Computed values

| Crystal | Case | Functional | Remark | Result |
|---|---|---|---|---|
| adsorbate-free Al(111) surface | ordered monolayer of the phosphonic acid C12H27O3P (R-PO(OH)2 → RPO3H* + ½ H2, R = dodecyl) | BEEF-vdW on rev-vdW-DF2 geometries | not checked against measurements; a thicker slab binds a little more weakly; a small difference, which magnifies errors | incremental reaction energy per added molecule (3.63 → 4.15 nm⁻², negative if exothermic) -2.9 eV; incremental reaction energy per added molecule (4.15 → 4.84 nm⁻², negative if exothermic) -1.2 eV |
| bare α-Al2O3(1-102) slab | ordered monolayer of the phosphonic acid C6H7O3P (R-PO(OH)2 → RPO3H* + H*, R = phenyl, H* on a surface anion) | BEEF-vdW on rev-vdW-DF2 geometries | not checked against measurements; a small difference, which magnifies errors; at one density or more, protons moved, so the layer isn't quite the equation's product | incremental reaction energy per added molecule (2.74 → 4.11 nm⁻², negative if exothermic) -3.6 eV |